Simulation summary

The etch step Br2(g) → 2 Br (each on 1 Cu), with the surface's Cu-Cu formed, and Cu-Cu and Cu-Cu parted (Br2 breaking its Br-Br bond) on uncovered Cu2O (111) crystal face (1.24 nm² surface cell) was studied in r²SCAN+rVV10 (remark: the surface is metastable, as it has a lower form; charges from the smooth valence density), where its sum of the Bader charges of the atoms from the gas phase (products adsorbed) equals -0.93 e.